compound	space group	theory	remark	energy of mixing ΔE_mix (reference states: CsNaTiO3 and RbNaTiO3, both in space group Cmcm) [meV/atom]
orthorhombic ordered Cs0.5Rb0.5NaTiO3	Amm2	DFT (r2SCAN)	doubtful: the cell and its end members may not have kept one structure	2.884